Calculated properties

When a pair made of P at the C position and the O interstitial (P_C–Oᵢ) in 4H-silicon carbide (4H polytype, charge -1, on the C site with 4 Si at 1.89 Å, atom: Si with 1 O at 1.65 Å, 3 C at 1.91 to 1.92 Å and 1 P at 2.19 Å, 1.6 Å from the defect) is calculated with HSE06 ΔSCF on r2SCAN geometries (remark: such values missed their lab check; the frozen core may make Si's shifts 10 to 20% too large), the Si 2p XPS chemical shift vs. the equivalent site in the defect-free crystal is -0.79 eV and the Si 2p BE shift referenced to the mean over Si sites in the pristine host is -0.77 eV.
When gaseous Ru(NMe2)3 (name: tris(dimethylamido)ruthenium) is calculated with binary-encounter-Bethe (BEB) theory on Hartree-Fock orbitals with an ωB97M-V threshold (remark: not checked against measurements; its ionization threshold is unsure; Hartree-Fock's electronic state may differ from DFT's), the total electron-impact ionization cross section at 8 eV is 0.104 Å², the total electron-impact ionization cross section at 10 eV is 0.599 Å², the total electron-impact ionization cross section at 12 eV is 1.77 Å², the total electron-impact ionization cross section at 15 eV is 4.11 Å², the total electron-impact ionization cross section at 20 eV is 9.98 Å² and the total electron-impact ionization cross section at 30 eV is 19.0 Å².
We ran PBEsol on HSE06 geometries on Sb at the Zr position (SbZr) in monoclinic zirconia (charge 0, spin 1/2, about C1 symmetry, nucleus: O with 1 Sb at 2.01 Å and 2 Zr at 2.07 to 2.17 Å, 2.01 Å from the atom with the most spin) (remark: this charge is never the stable one) and found that its ¹⁷O isotropic hyperfine coupling constant is -39.6 MHz, its ¹⁷O anisotropic HFCC A_aniso (A∥ = A_iso + 2A_aniso) is -11.8 MHz, its CQ(¹⁷O) is -3.63 MHz and its integrated spin magnetization in the atom's Voronoi volume is 0.073 electrons.
When the reaction CH3CHCH2* + O* → CH2CHCH2* + OH* on Cu(111) is calculated with harmonic transition-state theory on rev-vdW-DF2 (remark: this method missed its lab check on barriers), the log10 of the reverse rate constant in s⁻¹ at 300 °C, per site at unit coverages is 7.7.
We ran ωB97M-V//ωB97X-D3(BJ) on the gas-phase dissociative electron attachment e⁻ + SiMe3(nBu) → SiMe3 + nBu⁻ (remark: not checked against measurements) and found that its thermodynamic threshold energy at 0 K is 3.92 eV.
When the gas-phase reaction Al(C2H5)2(MeCp) → Al(C2H5)2 + MeCp is calculated with ωB97M(2)//PBE0-D3(BJ) (remark: not checked against measurements), the ΔrH(298 K) is 338.9 kJ/mol.
When Al,Ta-codoped polar orthorhombic HfO₂ (Pca2₁) with 12.5% Al and 12.5% Ta on the cation sites (at zero stress, one Hf₂₄Al₄Ta₄O₆₄ SQS realization, spatially uniform switching, roles of polar and spacer layers exchanged) is calculated with r2SCAN+rVV10, the mean distance moved by the anions relative to the cations is 0.393 angstrom and the effective charge of an anion over its travel is -1.90 e.
When the reaction Al(CH3)* + H* → Al* + CH4* on Al-terminated RuAl(100) is calculated with RPBE//rev-vdW-DF2 (remark: a lower minimum lies just before the saddle), the activation energy relative to the separately adsorbed reactants is 1.41 eV.
When a pair made of an In vacancy defect and the H interstitial (Vac_In–Hᵢ) in ZB indium phosphide (in the q = -2 charge state) is calculated with r2SCAN (remark: such values missed their lab check, which had only other elements; one k-point can split like atoms by about 0.3 eV), the initial-state P 2p BE shift vs. pristine bulk (one atom, 2.1 Å from defect center) is -0.24 eV, the initial-state contribution to the P 2p XPS binding-energy shift from the pristine crystal, averaged over 3 atoms 2.5 Å from the defect centre is -1.00 eV, the initial-state contribution to the In 3d XPS binding-energy shift from the pristine crystal, averaged over 3 atoms 3.7 Å from the defect centre is -0.35 eV, the initial-state contribution to the In 3d XPS binding-energy shift from the pristine crystal, averaged over 6 atoms 4.1 Å from the defect centre is -0.61 eV and the initial-state contribution to the In 3d XPS binding-energy shift from the pristine crystal, averaged over 3 atoms 4.6 Å from the defect centre is -0.61 eV.
When a surface Si atom (bonded to 3 Si, and to C of the adsorbate; 0.4 Å below the adsorbate-free surface's top heavy atom) beside intact adsorbed Co(CO)3(NO) on clean Si(100)-p(2×2) with buckled dimers (adsorption density 0.85 nm⁻²) is calculated with r2SCAN on r2SCAN+rVV10 geometries, the Bader atomic charge q(Si) in the electronic ground state is 0.49 e and the q_Bader(Si) with the core hole (hole charge included) is -0.80 e.
When the gas-phase dissociation C2F3I → CF2CI + F (parent molecule: trifluoroiodoethylene) is calculated with CCSD(T)//ωB97X-D3(BJ) (remark: not checked against measurements), the BDE at 0 K is 4.86 eV.
We ran r2SCAN+rVV10 on a wurtzite Al₀.₆₇Sc₀.₃₃N(0001) thin-film capacitor with its top and bottom Al(111) electrodes shorted together (8 cation planes thick, ordered alloy with zigzag chains of the rarer cation, fcc Al strained to fit the film, abrupt single-domain model, with 1/3 N added for each outermost cation at its top interface, polarized away from the top interface) (remark: not checked against measurements; an electrode reconstructed) and found that its out-of-plane zero-field polarization of the structure at the film center, relative to the layered hexagonal phase is 108.0 μC/cm², its electric displacement field at the center of the film is 108.9 μC/cm² and its relative change in out-of-plane lattice spacing from bulk to film center at the same in-plane lattice is 0.1 %.
When an O vacancy defect (VO) in sinoite (disilicon dinitride oxide) (total spin moment of 1 μB in the +1 charge state and 0 μB in the 0 charge state) is calculated with r2SCAN (remark: one charge is never the lowest (negative U)), the generalised configuration coordinate offset ΔQ between the +1 and 0 charge states is 2.82 amu^½ Å and the peak atomic displacement for the +1/0 charge-state pair is 0.32 angstrom.
When the gas-phase ion-pair formation e⁻ + ZnEt(NiPr2) → Zn(NiPr2)⁻ + C2H5⁺ + e⁻ is calculated with PBE0-D3(BJ)//ωB97X-D3(BJ) (remark: not checked against measurements), the thermodynamic threshold energy at 0 K is 9.84 eV.
We ran harmonic transition-state theory on RPBE//rev-vdW-DF2 on the splitting of adsorbed SiCl₃I into adsorbed SiCl₃ and one iodine adatom on the silicon-terminated (210) face of HfSi (axis lengths b < c < a) (remark: the barrier may be too low, as DFT didn't follow the whole path; it probably has a faster way to split) and found that its log10 of the reverse rate constant in s⁻¹ at 300 °C, per site at unit coverages is 2.0 and its log10 of the reactive sticking probability at 300 °C is -0.1.
When the band of the symmetric C-H stretch of CH3 bonded to C (one mode per cell) at the reacting site after the step EtSH → SEt* + H* (EtSH dissociates at a bond to H) on bare Mo(110) surface (A_cell = 1.1 nm²) is calculated with rev-vdW-DF2 (remark: the product may have lower forms), the mean bond length ⟨r⟩ of the stretching bonds is 1.102 angstrom.